Ba7CaCu16O16 (I-42m, tetragonal) by r²SCANh => total magnetic moment per atom 0.00 μB per atom
pyrite-type CdSe2 by r2SCAN => total magnetic moment per atom 0.00 μB per atom
TiW2Re (Immm) by r2SCAN => total magnetic moment per atom 0.00 μB per atom
Hf7ZrO16 (P-1, triclinic) by r2SCAN => total magnetic moment per atom 0.00 μB per atom
spinel MnRh2O4 by r²SCAN+U => total magnetic moment per atom 0.00 μB per atom
KMo(PO4)2 (C2/m, monoclinic) by r²SCAN+U (remark: the magnetic order is undecided) => total magnetic moment per atom 0.08 μB per atom
BiGaO3 (R3m) by r2SCAN => total magnetic moment per atom 0.00 μB per atom
Sc17Ir6VO36 (P1, triclinic) by r2SCAN (remark: the magnetic order is undecided) => total magnetic moment per atom 0.03 μB per atom